Relaxed structures from a DFT study of interstitial Li at the As core of the 30° Shockley partial in GaAs (F-43m)

They can include metastable forms and reference structures, such as a clean host or a free molecule. Learned potentials proposed many of the starting structures, and made any amorphous part.

The defect in the dipole's cell (As288Ga288Li, charge -1), relaxed in r2SCAN:
577
Lattice="21.4436 -19.6645 0.9696 20.3312 19.6645 -0.8532 0 0 16.0337" pbc="T T T"
As 12.497 9.408 -0.366
Ga 28.729 10.255 -0.279
As 17.193 6.129 -0.19
As 24.155 6.13 -0.154
Ga 19.514 6.943 -0.155
Ga 26.461 6.951 -0.205
As 19.493 9.398 -0.166
As 26.433 9.404 -0.206
Ga 14.831 10.216 -0.238
Ga 21.81 10.216 -0.157
As 14.857 12.677 -0.208
Ga 24.219 3.677 -0.102
As 21.819 12.672 -0.12
Ga 17.189 13.488 -0.133
Ga 24.133 13.497 -0.143
As 24.171 15.952 -0.068
As 17.252 15.944 -0.046
Ga 19.584 16.777 -0.019
As 12.84 -0.428 0.095
Ga 15.12 0.385 0.063
Ga 26.861 -2.856 0.232
Ga 12.941 -2.877 0.286
As 31.643 -3.584 0.391
Ga 10.708 -6.172 0.516
Ga 31.624 -6.066 0.49
As 10.677 -3.746 0.535
As 8.396 -6.973 0.609
Ga 6.149 -2.87 0.732
As 6.294 -0.401 0.845
Ga 33.999 -2.806 0.86
Ga 4.015 0.425 0.964
Li 9.245 0.887 0.999
As 41.214 -0.424 1.097
Ga 38.928 0.413 1.16
As 4.225 2.882 1.202
As 34.159 -0.364 1.28
Ga 6.573 3.695 1.266
As 6.638 6.152 1.362
Ga 34.488 3.75 1.506
As 34.526 6.191 1.536
Ga 8.982 6.932 1.548
Ga 11.329 10.255 1.611
As 11.385 2.769 1.661
As 32.188 2.999 1.674
As 13.676 6.106 1.715
Ga 29.909 7.006 1.673
As 29.893 9.445 1.697
Ga 13.728 3.638 1.778
Ga 27.679 3.684 1.848
As 27.623 6.141 1.79
Ga 16.007 6.933 1.799
As 15.997 9.394 1.78
As 22.966 9.396 1.843
Ga 18.324 10.21 1.835
Ga 25.276 10.216 1.808
As 25.274 12.667 1.845
As 18.434 2.856 1.899
As 25.383 2.859 1.906
Ga 20.744 3.673 1.913
As 20.682 6.126 1.857
Ga 22.994 6.943 1.851
As 18.341 12.668 1.873
Ga 20.663 13.49 1.893
As 23.223 -0.418 2.04
As 30.042 -0.406 1.951
Ga 18.582 0.405 2.046
Ga 25.521 0.406 2.004
As 20.714 15.946 1.977
Ga 23.034 16.781 1.958
As 16.295 -0.421 2.081
Ga 11.669 0.296 2.143
As 18.728 -16.788 2.209
Ga 21.041 -15.958 2.175
As 21.045 -3.684 2.184
Ga 16.4 -2.872 2.209
Ga 23.356 -2.869 2.186
As 21.106 -13.502 2.251
Ga 16.498 -12.666 2.312
Ga 23.426 -12.682 2.259
As 16.503 -10.218 2.334
As 23.45 -10.226 2.287
Ga 18.811 -9.403 2.289
Ga 25.775 -9.413 2.328
As 18.791 -6.952 2.271
As 25.768 -6.956 2.302
Ga 14.156 -6.147 2.347
Ga 21.101 -6.137 2.254
As 14.107 -3.698 2.289
As 28.052 -3.677 2.28
Ga 30.372 -2.819 2.317
Ga 28.093 -6.133 2.373
Ga 32.167 0.659 2.374
As 30.45 -10.255 2.476
Ga 11.878 -9.428 2.459
As 11.864 -6.991 2.49
As 32.794 -6.933 2.531
Ga 7.248 -6.171 2.634
Ga 9.55 -2.861 2.57
As 7.265 -3.729 2.701
Ga 35.136 -6.149 2.754
As 35.19 -3.691 2.842
Ga 37.546 -2.89 2.936
As 2.847 -0.416 2.953
Ga 0.559 0.419 3.017
Ga 7.422 0.375 2.954
As 37.785 -0.436 3.145
Ga 35.503 0.367 3.245
As 9.64 -0.535 3.255
As 7.742 2.841 3.275
As 35.614 2.856 3.46
Ga 10.136 3.573 3.592
As 10.154 6.065 3.583
Ga 33.379 6.995 3.56
As 12.492 9.4 3.642
Ga 31.083 3.852 3.689
As 31.05 6.266 3.68
Ga 12.484 6.922 3.691
Ga 28.737 10.227 3.725
As 14.931 2.834 3.83
As 28.841 2.864 3.839
As 17.19 6.124 3.818
Ga 26.465 6.951 3.8
As 19.489 9.393 3.841
As 26.433 9.4 3.8
Ga 14.824 10.217 3.771
As 14.846 12.681 3.802
As 21.918 2.854 3.927
Ga 17.248 3.67 3.881
Ga 24.219 3.673 3.904
As 24.16 6.127 3.852
Ga 19.511 6.939 3.853
Ga 21.807 10.211 3.85
As 21.813 12.666 3.887
Ga 17.179 13.488 3.88
Ga 24.127 13.487 3.863
As 24.162 15.942 3.941
Ga 22.062 0.403 4.034
Ga 28.913 0.384 3.975
As 17.233 15.945 3.973
Ga 19.563 16.777 3.994
As 19.77 -0.417 4.051
As 26.629 -0.42 4.051
Ga 15.147 0.388 4.087
As 22.182 -16.782 4.172
Ga 17.576 -15.963 4.231
Ga 24.511 -15.951 4.183
As 17.58 -3.691 4.209
As 24.532 -3.691 4.214
Ga 19.879 -2.868 4.178
Ga 26.849 -2.864 4.248
As 12.872 -0.456 4.184
As 17.639 -13.504 4.298
As 24.583 -13.495 4.265
Ga 19.949 -12.683 4.263
Ga 26.916 -12.683 4.328
As 19.966 -10.226 4.29
As 26.95 -10.221 4.348
Ga 15.349 -9.409 4.35
Ga 22.282 -9.409 4.287
As 15.33 -6.963 4.336
As 22.267 -6.955 4.267
Ga 17.632 -6.141 4.277
Ga 24.587 -6.144 4.291
Ga 12.955 -2.91 4.312
As 13.049 -10.236 4.436
As 29.298 -6.931 4.404
As 31.658 -3.582 4.396
Ga 29.285 -9.406 4.454
Ga 10.712 -6.201 4.523
Ga 31.629 -6.065 4.496
As 10.681 -3.771 4.536
As 8.398 -6.997 4.614
Ga 6.145 -2.905 4.737
Ga 34.038 -2.844 4.852
As 6.242 -0.436 4.91
Ga 32.252 0.654 4.857
Ga 3.977 0.428 4.984
As 41.156 -0.421 5.119
Ga 38.867 0.414 5.197
As 4.222 2.882 5.213
As 34.373 -0.43 5.274
Ga 6.574 3.692 5.278
As 6.636 6.15 5.371
Ga 34.509 3.755 5.484
As 34.534 6.193 5.544
Ga 8.983 6.927 5.548
As 32.226 2.978 5.638
Ga 11.327 10.254 5.618
As 11.378 2.768 5.677
As 13.674 6.102 5.722
Ga 29.904 7.007 5.713
As 29.893 9.44 5.719
Ga 13.714 3.632 5.793
Ga 27.67 3.686 5.826
As 27.617 6.14 5.799
Ga 16.005 6.93 5.805
As 15.995 9.39 5.785
Ga 18.322 10.205 5.842
Ga 25.272 10.201 5.816
As 30.241 -0.349 5.946
As 18.442 2.855 5.904
As 25.376 2.857 5.915
Ga 20.75 3.673 5.92
As 20.683 6.125 5.863
Ga 22.995 6.938 5.856
As 22.962 9.389 5.85
As 25.262 12.649 5.853
As 18.339 12.662 5.878
Ga 20.659 13.484 5.899
Ga 18.626 0.407 6.046
Ga 25.486 0.404 6.041
As 20.704 15.94 5.98
Ga 23.018 16.777 5.962
As 16.352 -0.428 6.074
As 23.199 -0.422 6.067
As 18.712 -16.786 6.222
Ga 21.028 -15.955 6.188
As 21.044 -3.687 6.198
Ga 16.427 -2.881 6.212
Ga 23.353 -2.872 6.199
Ga 11.62 0.345 6.168
As 21.1 -13.499 6.261
Ga 16.503 -12.665 6.318
Ga 23.42 -12.676 6.27
As 16.505 -10.217 6.346
As 23.449 -10.219 6.296
Ga 18.813 -9.404 6.301
Ga 25.776 -9.405 6.34
As 18.791 -6.953 6.285
As 25.775 -6.946 6.311
Ga 21.101 -6.139 6.266
As 14.142 -3.725 6.292
As 28.074 -3.657 6.285
Ga 30.4 -2.781 6.315
Ga 14.175 -6.173 6.354
Ga 28.104 -6.118 6.379
As 30.449 -10.259 6.483
Ga 11.89 -9.468 6.46
As 11.891 -7.042 6.472
As 32.789 -6.934 6.541
Ga 7.236 -6.209 6.637
Ga 9.551 -3.034 6.603
As 7.236 -3.772 6.715
Ga 35.129 -6.148 6.773
As 35.172 -3.689 6.877
Ga 7.34 0.42 6.944
Ga 37.522 -2.877 6.956
As 2.805 -0.419 6.953
Ga 0.536 0.423 7.013
As 9.518 -0.631 7.196
As 37.698 -0.416 7.196
Ga 35.405 0.447 7.332
As 7.753 2.844 7.284
As 35.595 2.905 7.483
Ga 10.151 3.588 7.603
As 10.153 6.073 7.589
Ga 33.377 6.983 7.575
As 12.493 9.403 7.648
Ga 31.084 3.731 7.676
As 31.07 6.181 7.681
Ga 12.487 6.927 7.695
Ga 28.728 10.228 7.734
As 14.948 2.845 7.832
As 28.812 2.887 7.839
As 17.195 6.13 7.825
Ga 26.459 6.941 7.812
As 26.43 9.391 7.81
Ga 14.827 10.212 7.778
As 14.852 12.674 7.808
Ga 28.998 0.443 7.911
As 21.918 2.853 7.938
Ga 17.26 3.676 7.886
Ga 24.22 3.674 7.915
As 24.154 6.126 7.863
Ga 19.515 6.941 7.86
As 19.489 9.395 7.85
Ga 21.806 10.209 7.859
As 21.807 12.663 7.896
Ga 17.183 13.485 7.884
Ga 24.119 13.481 7.869
As 24.141 15.934 7.944
As 26.699 -0.407 8.031
As 17.241 15.941 7.971
Ga 19.569 16.775 8.001
As 12.962 -0.463 8.097
As 19.756 -0.417 8.08
Ga 15.209 0.403 8.054
Ga 22.046 0.401 8.059
As 22.177 -16.781 8.179
Ga 17.574 -15.956 8.248
Ga 24.507 -15.948 8.19
As 17.578 -3.692 8.228
As 24.541 -3.683 8.223
Ga 19.877 -2.869 8.193
Ga 26.86 -2.856 8.25
As 17.636 -13.499 8.312
As 24.58 -13.493 8.272
Ga 19.947 -12.68 8.275
Ga 26.916 -12.688 8.338
As 19.968 -10.224 8.302
Ga 22.284 -9.406 8.298
As 22.272 -6.952 8.277
Ga 17.629 -6.144 8.292
Ga 24.592 -6.138 8.3
Ga 12.992 -2.921 8.297
As 26.949 -10.225 8.357
Ga 15.344 -9.418 8.365
As 15.327 -6.97 8.357
As 29.294 -6.933 8.412
As 31.642 -3.583 8.408
As 13.04 -10.24 8.461
Ga 29.283 -9.407 8.459
Ga 10.74 -6.306 8.498
Ga 31.623 -6.065 8.506
As 10.761 -3.899 8.498
As 8.398 -7.005 8.618
Ga 6.11 -2.901 8.736
Ga 33.999 -2.805 8.877
As 6.136 -0.427 8.878
Ga 3.896 0.442 8.989
As 41.179 -0.425 9.124
Ga 38.904 0.415 9.181
As 4.216 2.886 9.221
As 34.162 -0.363 9.298
Ga 6.584 3.678 9.284
As 6.636 6.14 9.382
Ga 34.488 3.75 9.53
As 34.526 6.191 9.566
Ga 8.982 6.93 9.556
Ga 11.328 10.254 9.625
As 9.579 -0.629 9.75
As 11.428 2.805 9.671
As 32.188 2.999 9.694
As 13.69 6.128 9.726
Ga 29.909 7.002 9.692
As 29.894 9.44 9.717
Ga 13.745 3.668 9.795
As 27.623 6.139 9.808
Ga 16.017 6.944 9.814
As 16.001 9.401 9.796
Ga 25.275 10.208 9.822
As 18.439 2.857 9.915
As 25.382 2.859 9.925
Ga 20.748 3.673 9.929
Ga 27.679 3.683 9.866
As 20.683 6.126 9.873
Ga 22.994 6.94 9.867
As 22.965 9.393 9.859
Ga 18.327 10.213 9.852
As 18.34 12.669 9.89
As 25.269 12.657 9.855
Ga 20.66 13.487 9.91
As 30.043 -0.406 9.969
Ga 11.771 0.383 10.031
Ga 25.522 0.406 10.026
As 20.705 15.942 9.993
Ga 23.021 16.774 9.974
As 16.305 -0.419 10.102
As 23.224 -0.418 10.068
Ga 18.592 0.408 10.07
As 18.719 -16.787 10.229
Ga 21.031 -15.953 10.196
As 21.048 -3.685 10.209
Ga 16.416 -2.872 10.227
Ga 23.358 -2.869 10.207
As 21.101 -13.499 10.27
Ga 16.498 -12.668 10.334
Ga 23.421 -12.679 10.28
As 23.448 -10.223 10.306
Ga 18.812 -9.405 10.311
Ga 25.773 -9.411 10.349
As 18.793 -6.953 10.296
As 25.768 -6.955 10.321
Ga 21.103 -6.137 10.275
As 14.128 -3.71 10.313
As 28.052 -3.676 10.297
Ga 30.372 -2.819 10.334
As 16.504 -10.219 10.36
Ga 14.164 -6.16 10.367
Ga 28.093 -6.132 10.39
Ga 9.569 -3.008 10.429
Ga 32.169 0.658 10.394
As 30.448 -10.256 10.49
Ga 11.883 -9.444 10.489
As 11.873 -7.008 10.518
As 32.792 -6.933 10.547
Ga 7.243 -6.194 10.637
As 7.257 -3.753 10.689
Ga 35.134 -6.149 10.771
Ga 7.5 0.4 10.755
As 35.188 -3.692 10.86
Ga 37.543 -2.89 10.957
As 2.792 -0.423 10.979
Ga 0.52 0.423 11.045
As 37.781 -0.437 11.174
Ga 35.501 0.366 11.269
As 7.807 2.818 11.272
As 35.613 2.854 11.482
Ga 10.183 3.598 11.6
As 10.164 6.081 11.59
Ga 33.376 7.006 11.589
Ga 31.083 3.855 11.708
As 31.05 6.27 11.701
Ga 12.495 6.935 11.703
As 12.496 9.409 11.657
Ga 28.74 10.238 11.741
As 14.938 2.856 11.842
As 17.195 6.13 11.834
Ga 26.466 6.956 11.818
As 26.435 9.407 11.818
Ga 14.829 10.223 11.788
As 14.849 12.685 11.82
As 21.916 2.856 11.946
As 28.842 2.866 11.858
Ga 17.257 3.675 11.898
Ga 24.219 3.675 11.923
As 24.16 6.129 11.87
Ga 19.515 6.942 11.87
As 19.493 9.397 11.858
Ga 21.811 10.214 11.867
As 21.819 12.669 11.902
Ga 17.182 13.49 11.899
Ga 24.133 13.49 11.877
As 24.176 15.946 11.945
Ga 28.915 0.385 11.995
As 17.237 15.946 11.992
Ga 19.568 16.777 12.016
As 12.805 -0.435 12.114
As 19.758 -0.414 12.082
As 26.632 -0.419 12.071
Ga 15.099 0.408 12.069
Ga 22.054 0.405 12.058
As 22.177 -16.781 12.19
Ga 24.51 -15.951 12.201
As 17.574 -3.686 12.237
As 24.534 -3.69 12.235
Ga 19.875 -2.866 12.201
Ga 17.574 -15.963 12.253
As 17.639 -13.505 12.32
As 24.581 -13.496 12.284
Ga 19.948 -12.683 12.285
Ga 26.918 -12.691 12.347
As 19.967 -10.227 12.312
Ga 22.282 -9.409 12.308
As 22.269 -6.955 12.288
Ga 17.628 -6.137 12.299
Ga 24.588 -6.142 12.31
Ga 12.943 -2.887 12.299
Ga 26.85 -2.863 12.267
As 26.951 -10.227 12.365
Ga 15.346 -9.403 12.374
As 15.324 -6.956 12.366
As 29.298 -6.933 12.42
As 31.658 -3.583 12.413
As 13.043 -10.22 12.476
Ga 29.285 -9.407 12.468
Ga 10.69 -6.138 12.506
Ga 31.629 -6.066 12.513
As 10.65 -3.679 12.508
As 8.394 -6.981 12.627
Ga 6.162 -2.9 12.735
As 6.322 -0.434 12.772
Ga 34.037 -2.845 12.871
Ga 4.033 0.418 12.935
Ga 32.252 0.654 12.878
As 41.159 -0.423 13.158
Ga 38.869 0.413 13.227
As 4.241 2.872 13.218
As 34.371 -0.432 13.296
Ga 6.599 3.66 13.267
As 6.648 6.128 13.381
Ga 34.508 3.756 13.504
As 34.535 6.195 13.564
Ga 8.987 6.93 13.558
Ga 11.329 10.255 13.635
As 11.411 2.819 13.679
As 32.226 2.979 13.656
As 13.688 6.127 13.737
Ga 29.904 7.021 13.731
As 29.89 9.459 13.74
Ga 13.736 3.666 13.81
Ga 27.671 3.692 13.844
As 27.619 6.148 13.817
Ga 16.016 6.944 13.822
As 16.003 9.402 13.802
Ga 25.276 10.214 13.834
As 18.435 2.858 13.925
As 25.377 2.861 13.933
Ga 20.746 3.673 13.939
As 20.683 6.126 13.882
Ga 22.995 6.942 13.874
As 22.966 9.395 13.868
Ga 18.33 10.214 13.86
As 18.349 12.669 13.896
As 25.271 12.665 13.869
Ga 20.671 13.492 13.916
As 30.242 -0.349 13.964
As 20.727 15.947 13.995
Ga 23.049 16.783 13.976
As 16.276 -0.414 14.089
As 23.198 -0.42 14.085
Ga 11.597 0.389 14.075
Ga 18.572 0.407 14.061
Ga 25.485 0.407 14.059
As 18.714 -16.787 14.241
Ga 21.031 -15.957 14.207
As 21.042 -3.685 14.218
Ga 16.395 -2.866 14.226
Ga 23.351 -2.87 14.217
As 21.102 -13.501 14.28
Ga 16.503 -12.662 14.338
Ga 23.422 -12.678 14.289
As 23.452 -10.221 14.314
Ga 18.812 -9.402 14.319
As 18.79 -6.951 14.304
As 25.777 -6.947 14.328
Ga 21.1 -6.137 14.284
As 14.101 -3.691 14.31
As 28.076 -3.658 14.302
Ga 30.401 -2.782 14.333
As 16.505 -10.214 14.367
Ga 25.778 -9.406 14.356
Ga 14.15 -6.14 14.369
Ga 28.105 -6.12 14.396
As 30.45 -10.257 14.498
Ga 11.869 -9.399 14.482
As 11.846 -6.951 14.499
As 32.79 -6.933 14.559
Ga 9.536 -2.907 14.593
Ga 7.243 -6.177 14.655
As 7.25 -3.737 14.726
Ga 35.131 -6.147 14.791
Ga 7.428 0.388 14.802
As 35.175 -3.688 14.895
Ga 37.526 -2.878 14.975
As 9.605 -0.545 14.991
As 2.893 -0.416 14.953
Ga 0.599 0.417 15.024
As 37.7 -0.418 15.221
As 7.768 2.84 15.309
Ga 35.407 0.445 15.352
As 35.598 2.903 15.499
Ga 10.163 3.624 15.597
As 10.158 6.097 15.607
Ga 33.372 6.999 15.585
Ga 31.084 3.735 15.692
As 31.069 6.187 15.696
Ga 12.495 6.933 15.715
As 14.938 2.838 15.849
Ga 28.999 0.444 15.927
As 28.813 2.889 15.855
Ga 17.25 3.674 15.908
As 26.701 -0.407 16.045
As 21.916 2.855 15.956
As 19.735 -0.415 16.084
Ga 22.032 0.402 16.07
As 22.193 -16.784 16.191
Ga 24.523 -15.958 16.201
As 17.56 -3.684 16.238
As 24.543 -3.683 16.238
Ga 19.863 -2.867 16.206
Ga 17.577 -15.957 16.265
As 17.639 -13.5 16.328
As 24.589 -13.5 16.285
Ga 19.949 -12.681 16.292
Ga 26.923 -12.693 16.346
As 19.97 -10.225 16.317
Ga 22.285 -9.407 16.314
As 22.273 -6.952 16.293
Ga 17.618 -6.136 16.303
Ga 24.593 -6.138 16.315
As 26.952 -10.228 16.369
Ga 15.338 -9.404 16.378
As 15.313 -6.954 16.366
As 29.295 -6.935 16.43
As 13.031 -10.218 16.465
Ga 29.285 -9.409 16.476
